Computed values

## LiInSnTe3Se in P1
DFT (PBEsol) results
remark: without LO-TO splitting
ω_max(Γ): 328 cm⁻¹

## trigonal GeS in P3m1, +2% biaxial strain in the (0001) plane, other dimensions held
r2SCAN+rVV10 results
remark: without LO-TO splitting
ω_max(Γ): 363 cm⁻¹